First-principles data

According to r2SCAN, V6MnGa (space group Pm-3) has a mean Bader basin volume (V) of 12.1 Å³, a mean Bader basin volume (Mn) of 15.9 Å³ and a mean Bader basin volume (Ga) of 17.1 Å³.